According to PBE, the (11-20) trigonal MgZnSSe surface (P3m1, trigonal) (8.1 Å thick film) has a specific surface energy of 0.4 J/m².
According to PBEsol, the (1 0 0) tetragonal RbTlO surface (P4/nmm, tetragonal) (5.1 Å thick film) has a specific surface energy of 0.1 J/m².
According to LDA+U, the (1 0 0) orthorhombic ordered Zr0.5Ti0.5O2 surface (Pmma, orthorhombic) (3.9 Å thick film) (remark: doubtful: it includes the strain energy of another functional's geometry) has a specific surface energy of 1.0 J/m².
According to LDA, the (0 1 0) double perovskite MgLa2TiO6 surface (11.3 Å thick film) (remark: doubtful: it includes the strain energy of another functional's geometry) has a specific surface energy of 1.4 J/m².
At the PBE level, the (10-10) rhombohedral Li6AgZn surface (R-3m, rhombohedral) (3.9 Å thick film) (remark: doubtful: it includes the strain energy of another functional's geometry) shows a specific surface energy of 0.7 J/m².
According to PBEsol, the (10-10) surface of ReRu (P-3m1) (4.8 Å film) (remark: doubtful: it includes the strain energy of another functional's geometry) has a specific surface energy of 3.3 J/m².
According to PET-OMAD-S (machine-learned potential), the (10-10) hexagonal WC surface (P6_3mc, hexagonal) (10.8 Å thick film) has a specific surface energy of 1.8 J/m². In experiments on WC (P-6m2), the mean surface energy is 2.8 J/m².
At the PBEsol level, the (0 1 0) monoclinic In4P2AsSb surface (Cm, monoclinic) (10.9 Å thick film) (remark: doubtful: it includes the strain energy of another functional's geometry) shows a specific surface energy of 0.5 J/m².
According to PBEsol, the (11-20) rhombohedral In2GaAl2As5 surface (R3m, rhombohedral) (4.1 Å thick film) has a specific surface energy of 0.5 J/m².
At the PBEsol level, the (1 1 0) NaCl-type InP surface (5.9 Å thick film) (remark: doubtful: it includes the strain energy of another functional's geometry) shows a specific surface energy of 0.9 J/m². Experiment gives InP (F-43m) a surface energy of 0.86 J/m² (single crystal, (110) face, indentation bend fracture).
According to PBE, the (0 1 0) orthorhombic TiPtSi2 surface (Pmc2_1, orthorhombic) (4.7 Å thick film) has a specific surface energy of 1.2 J/m².
According to PET-OMat-S (machine-learned potential), the (010) surface of CoNiGeSi (Pmn21) (15.8 Å film) has a specific surface energy of 1.8 J/m².